Computed values

With r²SCAN+rVV10 on rescaled r²SCAN geometries, we obtain for Ar hopping between interstitial positions in iridium monosilicide [Pnma] (via a kick-out step in which Ar replaces a lattice Si atom) (remark: not checked against measurements; the small cell strains the interstitial, raising its energy; the small cell strains the saddle, raising its energy; a lower path may have been missed) an activation energy for migration along [010] neglecting zero-point energy of 2.31 eV and an energy barrier for [010] diffusion with zero-point vibrational energy from r2SCAN of 2.30 eV.